PBEsol on rescaled r2SCAN geometries predicts that H at a vacancy trap on the C sublattice of vanadium aluminum carbide (P6_3/mmc) (remark: not checked against measurements) has a common logarithm of the vacancy content per matrix atom that puts half of the H in H–vacancy complexes at 100 °C of -16.6, a common logarithm of the vacancy content per matrix atom that puts half of the H in H–vacancy complexes at 400 °C of -9.3 and a common logarithm of the vacancy content per matrix atom that puts half of the H in H–vacancy complexes at 800 °C of -5.9.
r²SCAN predicts that H trapped at a vacancy in Re (P63/mmc) (remark: not checked against measurements) has a common logarithm of the vacancy content per matrix atom that puts half of the H in H–vacancy complexes at 100 °C of -5.4, a common logarithm of the vacancy content per matrix atom that puts half of the H in H–vacancy complexes at 400 °C of -3.0 and a common logarithm of the vacancy content per matrix atom that puts half of the H in H–vacancy complexes at 800 °C of -1.9.
RPBE on rescaled r2SCAN geometries gives H at a vacancy trap on the Pd sublattice of palladium silicide (P-62m) (energetically most favorable Pd site) (remark: not checked against measurements) a common logarithm of the vacancy content per matrix atom that puts half of the H in H–vacancy complexes at 100 °C of -4.0, a common logarithm of the vacancy content per matrix atom that puts half of the H in H–vacancy complexes at 400 °C of -2.0 and a common logarithm of the vacancy content per matrix atom that puts half of the H in H–vacancy complexes at 800 °C of -1.0.
RPBE on rescaled r2SCAN geometries gives vacancy-trapped hydrogen in tungsten (Pm-3n) (energetically most favorable W site) (remark: not checked against measurements) a common logarithm of the vacancy content per matrix atom that puts half of the H in H–vacancy complexes at 100 °C of -12.8, a common logarithm of the vacancy content per matrix atom that puts half of the H in H–vacancy complexes at 400 °C of -7.1 and a common logarithm of the vacancy content per matrix atom that puts half of the H in H–vacancy complexes at 800 °C of -4.4.
r²SCAN gives H at a vacancy trap on the Nb sublattice of niobium mononitride (P-6m2) (remark: not checked against measurements) a common logarithm of the vacancy content per matrix atom that puts half of the H in H–vacancy complexes at 100 °C of -10.2, a common logarithm of the vacancy content per matrix atom that puts half of the H in H–vacancy complexes at 400 °C of -6.0 and a common logarithm of the vacancy content per matrix atom that puts half of the H in H–vacancy complexes at 800 °C of -4.0.
r2SCAN+rVV10 on rescaled r2SCAN geometries gives H at a vacancy trap on the Al sublattice of niobium trialuminide (I4/mmm) (energetically most favorable Al site) (remark: not checked against measurements; it has a very soft mode at the vacancy, so its vibrations are rough) a common logarithm of the vacancy content per matrix atom that puts half of the H in H–vacancy complexes at 100 °C of -13.4, a common logarithm of the vacancy content per matrix atom that puts half of the H in H–vacancy complexes at 400 °C of -8.0 and a common logarithm of the vacancy content per matrix atom that puts half of the H in H–vacancy complexes at 800 °C of -5.5.
RPBE on rescaled r2SCAN geometries gives vacancy-trapped hydrogen in tantalum metal (Im-3m) (remark: not checked against measurements) a common logarithm of the vacancy content per matrix atom that puts half of the H in H–vacancy complexes at 100 °C of -5.2, a common logarithm of the vacancy content per matrix atom that puts half of the H in H–vacancy complexes at 400 °C of -3.1 and a common logarithm of the vacancy content per matrix atom that puts half of the H in H–vacancy complexes at 800 °C of -2.2.
RPBE on rescaled r2SCAN geometries gives H at a vacancy trap on the Ta sublattice of Ta2AlC (P6_3/mmc) (remark: not checked against measurements) a common logarithm of the vacancy content per matrix atom that puts half of the H in H–vacancy complexes at 100 °C of -5.0, a common logarithm of the vacancy content per matrix atom that puts half of the H in H–vacancy complexes at 400 °C of -3.0 and a common logarithm of the vacancy content per matrix atom that puts half of the H in H–vacancy complexes at 800 °C of -2.0.
r2SCAN+rVV10 on rescaled r2SCAN geometries predicts that vacancy-trapped hydrogen in niobium metal (Im-3m) (remark: not checked against measurements) has a common logarithm of the vacancy content per matrix atom that puts half of the H in H–vacancy complexes at 100 °C of -5.8, a common logarithm of the vacancy content per matrix atom that puts half of the H in H–vacancy complexes at 400 °C of -3.4 and a common logarithm of the vacancy content per matrix atom that puts half of the H in H–vacancy complexes at 800 °C of -2.4.
RPBE on rescaled r2SCAN geometries predicts that H at a vacancy trap on the Al sublattice of trinickel aluminide (Pm-3m) (remark: not checked against measurements; run without spin, though r2SCAN would give the crystal moments; run without spin, though it lies lower with spin) has a common logarithm of the vacancy content per matrix atom that puts half of the H in H–vacancy complexes at 100 °C of -5.3, a common logarithm of the vacancy content per matrix atom that puts half of the H in H–vacancy complexes at 400 °C of -3.9 and a common logarithm of the vacancy content per matrix atom that puts half of the H in H–vacancy complexes at 800 °C of -3.2.
r2SCAN+rVV10 on rescaled r2SCAN geometries gives H trapped at a vacancy of W in W2C (P-31m) (remark: not checked against measurements) a common logarithm of the vacancy content per matrix atom that puts half of the H in H–vacancy complexes at 100 °C of -8.9, a common logarithm of the vacancy content per matrix atom that puts half of the H in H–vacancy complexes at 400 °C of -4.9 and a common logarithm of the vacancy content per matrix atom that puts half of the H in H–vacancy complexes at 800 °C of -2.9.
PBEsol on rescaled r2SCAN geometries gives H at a vacancy trap on the Al sublattice of Ni2Al3 (P-3m1) (energetically most favorable Al site) (remark: not checked against measurements; includes the vacancy's move to another kind of site) a common logarithm of the vacancy content per matrix atom that puts half of the H in H–vacancy complexes at 100 °C of -12.2, a common logarithm of the vacancy content per matrix atom that puts half of the H in H–vacancy complexes at 400 °C of -7.4 and a common logarithm of the vacancy content per matrix atom that puts half of the H in H–vacancy complexes at 800 °C of -5.1.